* tetragonal V5Cr4Zn (110) surface [P4/mmm, #123], film 8.2 angstroms in thickness: HSE06 (remark: doubtful: it includes the strain energy of another functional's geometry) surface energy γ 2.94 J/m2
* tetragonal Ca4La2As3O2 [I4/mmm, #139]: PBEsol lowest zone-center optical phonon frequency (negative if imaginary) 58.17 1/cm
* orthorhombic Mg2Cd3S4Se (010) surface [Imm2, #44], film 8.2 angstroms in thickness: HSE06 ionization energy 6.36 eV
* tetragonal Ru5Pt4 [I4/mmm, #139]: LDA (remark: doubtful: it includes the strain energy of another functional's geometry) ΔHf 0.00 eV/atom